{"formula": "Pb₅S₂I₆", "sg": "C2/m", "case": "two-dimensional structure, 1 layer thick", "xc": "vdW-DF-cx", "electron affinity χ [eV]": 3.6}
{"formula": "B-tantalum(V) oxide(110)", "sg": "C2/c", "case": "9.1 Å thick layer", "expt.": "Ta2O5 (phase not stated): electron affinity = 3.2 eV", "xc": "WC", "electron affinity χ [eV]": 3.5}
{"formula": "CsO₃Br(112̄0)", "sg": "R3m", "case": "6.4 Å thick layer", "xc": "DFT-HSE06", "electron affinity χ [eV]": 1.0}
{"formula": "Al4AsSb3", "sg": "P3m1", "case": "(11-20) surface, 6.4 Å film", "xc": "DFT-HSE06", "electron affinity χ [eV]": 4.3}